{"formula": "rhombohedral NiCo4Ge2", "sg": "R-3m", "xc": "HISS", "calculated VBM–CBM gap [eV]": 0.00}
{"formula": "rhombohedral HfTaC2", "sg": "R-3m", "xc": "rev-vdW-DF2", "density of states within about 0.2 eV of the Fermi energy [states/eV per atom]": 0.275, "average v_F [10⁵ m/s]": 7.556}